First-principles data

Q: What does MACE-MPA-0 (machine-learned potential) give for Sr2SnO3Se (space group Ama2, No. 40)?
A: The volume is 21 Å³/atom.

Q: What does rMS-RPBEl give for Ca2Au (space group Cmce) (-0.5% uniaxial strain along [100])?
A: The volume is 36 Å³/atom.

Q: What does DFT-r2SCAN give for ordered GaP0.2As0.8 (space group I-4m2, No. 119) (on the lattice of In5PAs4) (remark: without LO-TO splitting)?
A: The highest zone-center phonon is 276 cm-1.

When ZrS2 (C6 (CdI2 type), P-3m1) is measured, the density is 3.87 g/cm³ (298 K).
Q: What does r2SCAN+D3(BJ) give for zirconium disulfide (space group R-3m, No. 166)?
A: The lattice constant a is 3.675 Å, the lattice constant c is 17.90 Å, the density is 3.695 g/cm³ and the mean distance to the nearest neighbour is 2.563 Å.

Task: estimate the rVV10 result for MgVI4 (space group R-3m).
Answer: magnetic moment 0.5 μB/atom

Q: What does DFT-r2SCAN give for MnRh2Al3 (space group P4/mmm, No. 123) (+2% biaxial strain in the (110) plane)?
A: The density of states within about 0.2 eV of the Fermi level is 0.288 states/eV per atom, the spin polarisation near the Fermi level is -12.51 %, the largest spin moment on one atom is 3.136 μB, the energy relative to the unstrained cell is 9.546 meV/atom and the mean in-plane stress, positive in tension is 5.346 GPa.

Q: What does DFT-HSE06 give for Sc2AlN (space group P63/mmc, No. 194)?
A: The lowest optical phonon at the zone centre (negative if imaginary) is 89.26 cm⁻¹.

Q: What does HSE12s give for VGaF6 (space group R-3, No. 148) (+2.25% biaxial strain in the (0001) plane)?
A: The lowest optical phonon at the zone centre (negative if imaginary) is 67.96 cm⁻¹.